C6H7NO6S2 (P-1) was studied in DFT-HSE06, where its calculated direct gap E_g^dir equals 4.98 eV and its calculated E_g^SOC equals 4.97 eV.

RbCa2ReN4 (Pmn2_1) was studied in DFT-HSE06, where its calculated direct gap E_g^dir equals 4.01 eV, its calculated E_g^SOC equals 3.94 eV and its calculated minimum vertical band gap in the presence of SOC equals 4.00 eV.

Ce2O2Se (P-3m1) was studied in DFT-HSE06, where its calculated direct gap E_g^dir equals 2.71 eV.

Within DFT-HSE06, Na6NiBr6Cl2 (Fm-3m) is found to have a calculated direct gap E_g^dir of 3.91 eV.